Calculated properties

At the r²SCAN level, a dilute P solute in WGe2 in I4/mmm (remark: it replaces Ge; with a chemical potential of 0.0 eV for the replaced atom) shows a solution enthalpy referenced to the pure solute element of -0.18 eV. At the r²SCAN level, an isolated Co impurity in V₂IrB₂ in No. 58 (remark: it replaces Ir; with a chemical potential of -0.35 eV for the replaced atom) shows a solution enthalpy referenced to the pure solute element of 0.08 eV. According to r²SCAN, an isolated Mn impurity in Hf₂Ag in No. 139 (remark: it replaces Ag; with a chemical potential of -0.32 eV for the replaced atom) has a solution enthalpy referenced to the pure solute element of 0.40 eV. According to r²SCAN+rVV10, an isolated Al impurity in 1T-TiTe₂ in No. 164 (remark: it replaces Ti; with a chemical potential of -2.49 eV for the replaced atom) has a solution enthalpy referenced to the pure solute element of -0.71 eV. At the r²SCAN+rVV10 level, a dilute Al solute in In4As3Se in I-42m (remark: it replaces Se; with a chemical potential of -1.31 eV for the replaced atom) shows a solution enthalpy referenced to the pure solute element of -1.12 eV. According to r²SCAN, an isolated Mn impurity in Re₃As₇ in No. 229 (remark: it replaces As; with a chemical potential of 0.0 eV for the replaced atom) has a solution enthalpy referenced to the pure solute element of -1.56 eV. At the r²SCAN level, a dilute B solute on N's site in La3V2N6 in I4/mmm (remark: with a chemical potential of -1.93 eV for the replaced atom) shows a solution enthalpy referenced to the pure solute element of 1.55 eV. At the r²SCAN level, an isolated Rh impurity in ThSi2-type YSi₂ (remark: it replaces Si; with a chemical potential of 0.0 eV for the replaced atom) shows a solution enthalpy referenced to the pure solute element of -3.08 eV. According to r²SCAN, an isolated Cu impurity in WFe₂P₁₂ in No. 60 (remark: it replaces Fe; with a chemical potential of -1.81 eV for the replaced atom) has a solution enthalpy referenced to the pure solute element of 0.45 eV. At the r²SCAN level, an isolated Si impurity in Y₃Ag₂Al₇ in No. 166 (remark: it replaces Al; with a chemical potential of -0.44 eV for the replaced atom) shows a solution enthalpy referenced to the pure solute element of -0.17 eV. At the r²SCAN level, an isolated In impurity in SrCu₄Sn₂ in No. 140 (remark: it replaces Sn; with a chemical potential of -0.28 eV for the replaced atom) shows a solution enthalpy referenced to the pure solute element of -0.15 eV. At the r²SCAN level, an isolated Ga impurity in ZrSiSe in No. 129 (remark: it replaces Si; with a chemical potential of -0.46 eV for the replaced atom) shows a solution enthalpy referenced to the pure solute element of -0.17 eV. According to r²SCAN, an isolated Si impurity in AlB2-type TiB₂ in No. 191 (remark: it replaces B; with a chemical potential of -1.55 eV for the replaced atom) has a solution enthalpy referenced to the pure solute element of 1.61 eV. According to r²SCAN, an isolated W impurity in Co₂FeAl in No. 225 (remark: it replaces Fe; with a chemical potential of -0.5 eV for the replaced atom) has a solution enthalpy referenced to the pure solute element of 0.26 eV. According to r²SCAN, an isolated Al impurity in V₆C₅ in No. 151 (remark: it replaces V; with a chemical potential of -1.21 eV for the replaced atom) has a solution enthalpy referenced to the pure solute element of 0.73 eV. According to r²SCAN, an isolated Sc impurity in orthorhombic NiGe (remark: it replaces Ge; with a chemical potential of -0.23 eV for the replaced atom) has a solution enthalpy referenced to the pure solute element of -0.68 eV. According to r²SCAN, an isolated Si impurity in hexagonal FeSn (remark: it replaces Sn; with a chemical potential of 0.0 eV for the replaced atom) has a solution enthalpy referenced to the pure solute element of 0.17 eV. At the r²SCAN level, a dilute carbon dopant on a silicon site in B20 MnSi in No. 198 (remark: with a chemical potential of -0.14 eV for the replaced atom) shows a solution enthalpy referenced to the pure solute element of 2.99 eV. At the r²SCAN level, an isolated Sb impurity in Pd₃Te₂ in No. 63 (remark: it replaces Te; with a chemical potential of -0.46 eV for the replaced atom) shows a solution enthalpy referenced to the pure solute element of -0.81 eV. According to r²SCAN, a dilute Cr solute in Fe3Si in Fm-3m (remark: it replaces Fe; with a chemical potential of -0.13 eV for the replaced atom) has a solution enthalpy referenced to the pure solute element of 0.01 eV. At the r²SCAN level, an isolated Sb impurity in Ta₂Si in No. 140 (remark: it replaces Si; with a chemical potential of -1.64 eV for the replaced atom) shows a solution enthalpy referenced to the pure solute element of 1.54 eV. According to r²SCAN+rVV10, an isolated Te impurity in wurtzite-stannite Ag₂HgSnSe₄ (remark: it replaces Se; with a chemical potential of -0.19 eV for the replaced atom) has a solution enthalpy referenced to the pure solute element of 0.09 eV. At the r²SCAN level, a dilute Au solute in Ti3AlN in Pm-3m (remark: it replaces Al; with a chemical potential of -0.78 eV for the replaced atom) shows a solution enthalpy referenced to the pure solute element of -1.47 eV. According to r²SCAN, an isolated As impurity in Sc₃PtSi₃ in No. 62 (remark: it replaces Si; with a chemical potential of -1.2 eV for the replaced atom) has a solution enthalpy referenced to the pure solute element of -1.68 eV. According to r²SCAN, an isolated Si impurity in Sr₂RhO₄ in No. 142 (remark: it replaces Rh; with a chemical potential of -1.2 eV for the replaced atom) has a solution enthalpy referenced to the pure solute element of -6.84 eV. According to r²SCAN, an isolated Sn impurity in Yb₃Pd in No. 62 (remark: it replaces Pd; with a chemical potential of -2.06 eV for the replaced atom) has a solution enthalpy referenced to the pure solute element of -1.32 eV. According to r²SCAN, an isolated S impurity in CsCl-type RuSi in No. 221 (remark: it replaces Si; with a chemical potential of -1.3 eV for the replaced atom) has a solution enthalpy referenced to the pure solute element of 1.33 eV. According to r²SCAN, a dilute Ag solute in W5Si3 in I4/mcm (remark: it replaces W; with a chemical potential of 0.0 eV for the replaced atom) has a solution enthalpy referenced to the pure solute element of 1.99 eV. According to r²SCAN+rVV10, an isolated Si impurity in gray antimony (Sb) (remark: it replaces Sb) has a solution enthalpy referenced to the pure solute element of 0.69 eV, a solution enthalpy at the solid solubility limit of 0.69 eV and a misfit volume ΔV of -14.6 Å³ per solute atom. At the r²SCAN level, an isolated Pt impurity in W₂C in No. 162 (remark: it replaces W; with a chemical potential of 0.0 eV for the replaced atom) shows a solution enthalpy referenced to the pure solute element of 1.30 eV. According to r²SCAN, an isolated P impurity in CoNi₃Si₈ in No. 221 (remark: it replaces Si; with a chemical potential of -0.21 eV for the replaced atom) has a solution enthalpy referenced to the pure solute element of 0.54 eV. According to r²SCAN, a dilute Cu solute in Ti8CN7 in Fm-3m (remark: it replaces Ti; with a chemical potential of -2.24 eV for the replaced atom) has a solution enthalpy referenced to the pure solute element of 2.35 eV.